First-principles data

Q: What does r2SCAN give for TlGaCl2F4 (space group #12) (remark: doubtful: the cell and its end members may not have kept one structure)?
A: The energy of mixing from TlGaF6 and TlGaCl6 in the R-3 structure is 17.01 meV/atom.